DFT results

With HSE06 hybrid DFT, we obtain for AuTaS3 [Pnma] a theoretical band gap of 0.96 eV.

With r2SCAN meta-GGA, we obtain for TbMgCo4 [F-43m] (remark: 4f levels left out) a theoretical band gap of 0.00 eV.

With HSE06 hybrid DFT, we obtain for La6Ge2SiTe3 [C2/m] a theoretical band gap of 0.00 eV.

Calculations on Cd2TeSe [I-42d] with GW (G0W0 from r2SCAN) yield a theoretical band gap of 1.67 eV.

With HSE06 hybrid DFT, we obtain for Rb3Ag2SrF9 [C2/m] a theoretical band gap of 0.80 eV.

With r2SCAN meta-GGA, we obtain for Sc2FeNiGa4 [Amm2] a theoretical band gap of 0.00 eV.

With r2SCAN meta-GGA, we obtain for RbAg2Be2F7 [R32] a theoretical band gap of 2.85 eV.

Calculations on Y2NiPt [Amm2] with r2SCAN meta-GGA yield a theoretical band gap of 0.00 eV.

With r2SCAN meta-GGA, we obtain for Rh2CuAl8 [C2/m] a theoretical band gap of 0.00 eV.

With HSE06 hybrid DFT, we obtain for Tl3Mn2CrSe6 [C2/m] a theoretical band gap of 0.00 eV.

Calculations on In2WO4 [P-3m1] with HSE06 hybrid DFT yield a theoretical band gap of 2.74 eV.

With HSE06 hybrid DFT, we obtain for Ag2ZrTeO6 [Fm-3m] a theoretical band gap of 3.39 eV.